Computed values

Within HSE, P_Se in ZrGaSe (space group P4/nmm, no. 129) (1 in 8) is found to have an electronic density of states near the Fermi level (within about 0.4 eV) of 0.294 states/eV per atom.
Ti8AgPdZn2 (space group I4/mmm, no. 139) was studied in AM05, where its electronic density of states near the Fermi level (within about 0.4 eV) equals 0.739 states/eV per atom.
Within r²SCAN, a neutral Co vacancy (site 3 of 3) in WRhCo2 (space group Amm2) (32-atom cell) is found to have an electronic density of states near the Fermi level (within about 0.4 eV) of 0.638 states/eV per atom, a spin polarisation of the electronic states near the Fermi level of -7.39 %, a net spin magnetisation per cell of 13.87 μ_B and a maximum atom-resolved spin moment of 1.388 μ_B.
Zr_Mo in WC-type molybdenum monocarbide (1 in 18) was studied in LDA, where its electronic density of states near the Fermi level (within about 0.4 eV) equals 0.311 states/eV per atom.
Va_Pd^0 (site 3 of 4) in Mg2TaPd9 (space group P4/mmm, no. 123) (24-atom cell) was studied in r²SCAN, where its electronic density of states near the Fermi level (within about 0.4 eV) equals 0.604 states/eV per atom.
Ca_Sr in SrNiCuGa (space group R3m, no. 160) (1 in 8) was studied in r²SCAN+rVV10, where its electronic density of states near the Fermi level (within about 0.4 eV) equals 0.501 states/eV per atom.
Ta5Nb3W8 (space group Cmm2, no. 35) was studied in HSE12s+SOC, where its electronic density of states near the Fermi level (within about 0.4 eV) equals 0.712 states/eV per atom.
Within GGA-PBEsol, S_i^0 in CuZnCr4S8 (space group F222, no. 22) (28-atom cell) is found to have an electronic density of states near the Fermi level (within about 0.4 eV) of 0.277 states/eV per atom, a spin polarisation of the electronic states near the Fermi level of 75.85 %, a net spin magnetisation per cell of 21.95 μ_B and a maximum atom-resolved spin moment of 2.659 μ_B.
Within r²SCAN, a neutral V vacancy (next to 4 Cr and 4 Ru) in V4Cr3Ru (space group Pmmm) (32-atom cell) is found to have an electronic density of states near the Fermi level (within about 0.4 eV) of 0.817 states/eV per atom.
Au_W in WP2 (tungsten diphosphide) (space group Cmc2_1, no. 36) (8.33% Au) was studied in GGA-PBEsol (remark: doubtful: the average over energy may be far from the value at the Fermi level itself, and can even change the other way), where its electronic density of states near the Fermi level (within about 0.4 eV) equals 0.232 states/eV per atom.
Within GGA-PBEsol, P_Se in Pt3Bi2Se2 (space group I2_13, no. 199) (1 in 8) is found to have an electronic density of states near the Fermi level (within about 0.4 eV) of 0.309 states/eV per atom.
Within HSE, Ti_Ca (next to 6 As and 6 Cu) in Ca3Cu2Ni2As4 (space group P-3m1, no. 164) (1 in 9) is found to have an electronic density of states near the Fermi level (within about 0.4 eV) of 0.282 states/eV per atom, a spin polarisation of the electronic states near the Fermi level of 0.43 %, a net spin magnetisation per cell of 1.087 μ_B and a maximum atom-resolved spin moment of 1.558 μ_B.
Within mTASK, CaPt3P (space group Pm, no. 6) is found to have an electronic density of states near the Fermi level (within about 0.4 eV) of 0.405 states/eV per atom.
Va_Ti^0 (next to 4 Cu, 4 Ti and 4 Zn) in Ti3CuZn2 (space group P4/mmm, no. 123) (24-atom cell) was studied in HISS, where its electronic density of states near the Fermi level (within about 0.4 eV) equals 0.694 states/eV per atom.
Within SG4, CaRuZn (space group C2/m, no. 12) is found to have an electronic density of states near the Fermi level (within about 0.4 eV) of 0.622 states/eV per atom.
Within GGA-PBEsol, As_Ge^0 (site 1 of 2) in La8Ge5As (space group I-4, no. 82) (28-atom cell) is found to have an electronic density of states near the Fermi level (within about 0.4 eV) of 0.684 states/eV per atom.
Within HSE03, Ge_Ga (site 1 of 2) in MgScGa6 (space group P4/mmm, no. 123) (1 in 24) is found to have an electronic density of states near the Fermi level (within about 0.4 eV) of 0.353 states/eV per atom.
Va_Ni^0 (next to 3 Mo, 2 Ni and 5 Si) in MoNi2Si3 (space group Pmc2_1, no. 26) (24-atom cell) was studied in HSE, where its electronic density of states near the Fermi level (within about 0.4 eV) equals 0.193 states/eV per atom.
W2AgCuAl8 (space group P312, no. 149) was studied in r²SCAN+SOC, where its electronic density of states near the Fermi level (within about 0.4 eV) equals 0.459 states/eV per atom.
Within HSE, Mn3Al9Ga (space group C2/m) (middle pair) is found to have an electronic density of states near the Fermi level (within about 0.4 eV) of 0.323 states/eV per atom, a spin polarisation of the electronic states near the Fermi level of -15.35 %, a net spin magnetisation per cell of 13.69 μ_B and a maximum atom-resolved spin moment of 3.002 μ_B.
Zn_Ti in L12 TiPt3 (space group Pm-3m, no. 221) (1 in 8) was studied in HSE12 (remark: doubtful), where its electronic density of states near the Fermi level (within about 0.4 eV) equals 0.210 states/eV per atom.
Al substituting for Co in HfCoSi (space group Pnma) (12.5% Al) was studied in r²SCAN+SOC, where its electronic density of states near the Fermi level (within about 0.4 eV) equals 0.585 states/eV per atom.
Within r²SCAN+SOC, B_C (site 2 of 3) in NbSi4C5 (space group I-4m2, no. 119) (1 in 25) is found to have an electronic density of states near the Fermi level (within about 0.4 eV) of 0.263 states/eV per atom.
Within AM05, Y3Sb2S (space group P-3m1) is found to have an electronic density of states near the Fermi level (within about 0.4 eV) of 0.311 states/eV per atom.
Ga_Zn in Sc3ZnAl2 (space group P4/mmm, no. 123) (1 in 4) was studied in AM05, where its electronic density of states near the Fermi level (within about 0.4 eV) equals 0.564 states/eV per atom.
Within LDA, Y3ScTe8 (space group C2, no. 5) is found to have an electronic density of states near the Fermi level (within about 0.4 eV) of 0.406 states/eV per atom.
In_Cu in Bi2CuO4 (copper bismuthate) (space group I4/mmm, no. 139) (1 in 5) was studied in BEEF-vdW, where its electronic density of states near the Fermi level (within about 0.4 eV) equals 0.079 states/eV per atom.
Y3Se (space group C2/m) was studied in r²SCAN, where its electronic density of states near the Fermi level (within about 0.4 eV) equals 1.163 states/eV per atom.
Sr4Zn (space group I4/mmm) was studied in AM05, where its electronic density of states near the Fermi level (within about 0.4 eV) equals 0.899 states/eV per atom.
Within GGA-PBEsol, Pt substituting for Cr in rock-salt CrN (space group Fm-3m) (1 in 16) (remark: not the ground state) is found to have an electronic density of states near the Fermi level (within about 0.4 eV) of 0.947 states/eV per atom, a spin polarisation of the electronic states near the Fermi level of 49.52 %, a net spin magnetisation per cell of 29.53 μ_B and a maximum atom-resolved spin moment of 1.800 μ_B.
Pb substituting for W (11-fold site) in WAl4 (space group P1) (1 in 6) was studied in GGA-PBEsol, where its electronic density of states near the Fermi level (within about 0.4 eV) equals 0.297 states/eV per atom.
Va_Sn^0 (site 2 of 3) in Ca2RhIr3Sn4 (space group P-4m2, no. 115) (30-atom cell) was studied in GGA-PBEsol, where its electronic density of states near the Fermi level (within about 0.4 eV) equals 0.481 states/eV per atom.